Simulation summary

| Formula | System | Functional | Remark | Result |
|---|---|---|---|---|
| HF/H$_{3}$PO$_{4}$ attack on the Si–N bond of Si(OSiH$_{3}$)$_{3}$–NHSiH$_{3}$ (SiON cluster model) in water | 3 further explicit waters, etchant at 1 mol/L, its parts already together, associative path | r2SCAN-D4/SMD//B3LYP-D4 | this method missed its lab check | free energy of the pre-reaction complex with respect to the isolated reactants at 25 °C 22.7 kJ mol⁻¹; Gibbs free energy of the first transition state (Si-F bond formation and 2 H transfers) relative to the separated reactants at 25 °C 50.8 kJ mol⁻¹; ΔG$_{IM}$ relative to the sum of the isolated reactants (adduct intermediate, T = 25 °C) 3.9 kJ mol⁻¹; ΔG of TS2 vs. separated reactants (Si–N cleavage, 25 °C) 17.8 kJ mol⁻¹; G$_{rel}$ of the product complex (25 °C, reference: infinitely separated reactants) -28.9 kJ mol⁻¹ |
| the aqueous cleavage of the Si-N bond of Si(OH)3-NHSiH3 (a cluster model of silicon nitride) by HF2⁻ | 4 further explicit waters, etchant at 1 mol/L, associative path | ωB97M-V/C-PCM//B3LYP-D4 | this method missed its lab check | free energy of the pre-reaction complex with respect to the isolated reactants at 25 °C 15.7 kJ mol⁻¹; relative Gibbs energy of TS1 (Si-F bond forming and H transfer, 25 °C, separated reactants taken as zero) 45.6 kJ mol⁻¹; Gibbs free energy of the first intermediate (adduct) relative to the separated reactants at 25 °C 29.4 kJ mol⁻¹; Gibbs free energy of the second transition state (H transfer) relative to the separated reactants at 25 °C 52.5 kJ mol⁻¹; Gibbs energy ΔG of the 2nd intermediate (addition complex) relative to the infinitely separated reactants at 25 °C 4.5 kJ mol⁻¹; free energy at 25 °C of the third activated complex (cleavage of the Si-N bond) with the separated reactants taken as zero 4.5 kJ mol⁻¹ |
| Ti–N bond cleavage in Ti(OH)$_{3}$-NHTi(OH)$_{3}$ (a cluster model of an oxidized titanium nitride surface) by H$_{2}$SO$_{4}$ in aqueous solution | 3 further explicit waters, etchant at 1 mol/L, its parts already together, a path on which the metal first binds the new group | LC-ωPBE-D3(BJ)/SMD//B3LYP-D4 | this method missed its lab check; includes the metal's uptake of water; the metal may hold too few waters; forms with a further bridge, which can be much lower, were left out | free energy of the pre-reaction complex with respect to the isolated reactants at 25 °C -85.3 kJ mol⁻¹; activation free energy from the separated reactants to the first transition state (Ti–O bond formation) at 25 °C -68.6 kJ mol⁻¹; Gibbs free energy of TS2 (Ti–O bond formation) relative to the separated reactants at 25 °C -77.6 kJ mol⁻¹; free energy at 25 °C of the third activated complex (cleavage of the Ti-N bond) with the separated reactants taken as zero -57.2 kJ mol⁻¹ |
| H$_{3}$PO$_{4}$-assisted hydrolysis of the Si–O bond in SiF$_{3}$-OZr(OH)$_{3}$ (zirconium silicate cluster model) in aqueous solution | 3 further explicit waters, etchant at 1 mol/L, associative path | r2SCAN-D4/SMD//B3LYP-D4 | this method missed its lab check; includes the metal's uptake of water; the metal may hold too few waters; forms with a further bridge, which can be much lower, were left out | free energy of the pre-reaction complex with respect to the isolated reactants at 25 °C -45.0 kJ mol⁻¹; Gibbs free energy of the first transition state (Si-O bond formation and 2 H transfers) relative to the separated reactants at 25 °C -26.4 kJ mol⁻¹; Gibbs free energy of the first intermediate (adduct) relative to the separated reactants at 25 °C -47.9 kJ mol⁻¹; Gibbs free energy of the second transition state (H transfer) relative to the separated reactants at 25 °C -34.0 kJ mol⁻¹; Gibbs energy ΔG of the 2nd intermediate (addition complex) relative to the infinitely separated reactants at 25 °C -34.6 kJ mol⁻¹; free energy at 25 °C of the third activated complex (cleavage of the Si-O bond) with the separated reactants taken as zero -12.8 kJ mol⁻¹ |
| Si–N bond rupture upon H$_{3}$PO$_{4}$ attack on the silicon nitride model compound Si(NH$_{2}$)$_{3}$-NH$_{2}$ in aqueous media | 2 further explicit waters, etchant at 1 mol/L, associative path | r2SCAN-D4/SMD//B3LYP-D4 | this method missed its lab check | free energy of the pre-reaction complex with respect to the isolated reactants at 25 °C -34.2 kJ mol⁻¹; relative Gibbs energy of TS1 (Si-O bond forming and H transfer, 25 °C, separated reactants taken as zero) -11.7 kJ mol⁻¹; ΔG$_{IM}$ relative to the sum of the isolated reactants (adduct intermediate, T = 25 °C) -97.5 kJ mol⁻¹; ΔG of TS2 vs. separated reactants (Si–N cleavage, 25 °C) -48.4 kJ mol⁻¹; G$_{rel}$ of the product complex (25 °C, reference: infinitely separated reactants) -146.4 kJ mol⁻¹ |
| Si–H bond scission by HF(aq) in the Si(SiH$_{3}$)$_{3}$–H cluster model of Si | 2 further explicit waters, etchant at 1 mol/L, associative path | PBE0-D3(BJ)/SMD//B3LYP-D4 | this method missed its lab check | free energy of the pre-reaction complex with respect to the isolated reactants at 25 °C 30.1 kJ mol⁻¹; ΔG$_{IM}$ relative to the sum of the isolated reactants (adduct intermediate, T = 25 °C) 112.7 kJ mol⁻¹; free energy of the second transition state (Si–H bond breaking with 2 hydrogen transfers) with respect to the isolated reactants at 25 °C 125.5 kJ mol⁻¹; G$_{rel}$ of the product complex (25 °C, reference: infinitely separated reactants) -6.6 kJ mol⁻¹ |